DFT results

1. La2Pd2Cu in C2/m, Ag substituting for Cu, 1 in 6: HSE06 mean density of states in a window of roughly ±0.4 eV centred on EF 0.584 states/eV per atom
2. stannite Cu2ZnSiTe4, sodium on the copper site, 1/10 substitution: r2SCAN+rVV10 energy of substitution -0.74 eV
3. SnPtS2Se2, 2D sheet: r2SCAN+D3(BJ)-ATM (remark: doubtful) electron affinity χ 4.58 eV
4. ordered Ag2CuAl3.5In0.5 in Cm, No. 8, mid pair: vdW-DF-C09 mean density of states in a window of roughly ±0.4 eV centred on EF 0.345 states/eV per atom
5. Sc2CuGa2 in P4/mbm, No. 127, (100) face, 6.4 Å thick film: HSE06 mean density of states in a window of roughly ±0.2 eV centred on EF 0.666 states/eV per atom
6. Nb3Si2 in P4/mbm, No. 127, cadmium on the silicon site, 1/12 substitution: r2SCAN energy of substitution 2.57 eV
7. Ba3Ga2Al3 in P63/mmc, No. 194, indium on the gallium site, 1/8 substitution: r2SCAN unit cell dimension a 5.966 Å, cell parameter along the c axis 14.82 Å, average of the 3 shortest interatomic distances from the doping site 2.855 Å, atomic volume change ΔΩ/Ω0 1.256 %
8. YZr5Zn6 in Immm, No. 71, (001) face, 14.1 Å thick film: r2SCAN work function φ 4.11 eV